AlMe2Cl on clean Ni(100), molecular adsorption, coverage 1.04 nm⁻²
functional: rev-vdW-DF2
remark: at best metastable, as a reacted form is lower in r2SCAN+rVV10
min. d(Al–Ni), adsorbate Al to surface Ni: 2.36 Å

AlH₂(acac) adsorbed on Al/Ni-terminated NiAl(110), acac: acetylacetonate
functional: rev-vdW-DF2
minimum bond length from adsorbed-species aluminum to surface nickel: 2.36 Å
minimum Al-Al bond length between adsorbate and surface: 2.90 Å
minimum bond length from adsorbed-species hydrogen to surface nickel: 1.53 Å
maximum C-C bond length within the adsorbate: 1.49 Å
intramolecular Al–O bond length of the adsorbed species: 1.83 Å
intramolecular C–O bond length of the adsorbed species: 1.30 Å